Calculated properties

- a-ZrO2/Pd3Hf interface: r2SCAN (remark: a learned potential made the glass) vacuum work function of the separated metal slab 4.25 eV, unrelaxed Wad 1.93 J m-2
- a-ZrO2/Pt3Cu interface: r2SCAN (remark: a learned potential made the glass) vacuum work function of the separated metal slab 5.02 eV, unrelaxed Wad 1.63 J m-2
- Al3Pt on amorphous HfO2: r2SCAN (remark: a learned potential made the glass) vacuum work function of the separated metal slab 4.14 eV, unrelaxed Wad 2.22 J m-2
- AlCa on amorphous HfSiO4: r2SCAN (remark: a learned potential made the glass) vacuum work function of the separated metal slab 2.71 eV, unrelaxed Wad 2.08 J m-2
- Pt on amorphous HfSiO4: r2SCAN (remark: a learned potential made the glass) vacuum work function of the separated metal slab 5.33 eV, unrelaxed Wad 0.649 J m-2
- PtRh on amorphous Al2O3: r2SCAN (remark: a learned potential made the glass) vacuum work function of the separated metal slab 5.05 eV, unrelaxed Wad 1.22 J m-2
- OsTi on amorphous HfO2: r2SCAN (remark: a learned potential made the glass) vacuum work function of the separated metal slab 3.48 eV, unrelaxed Wad 3.42 J m-2
- Ti3Ga on amorphous HfSiO4: r2SCAN (remark: a learned potential made the glass) vacuum work function of the separated metal slab 3.62 eV, unrelaxed Wad 1.75 J m-2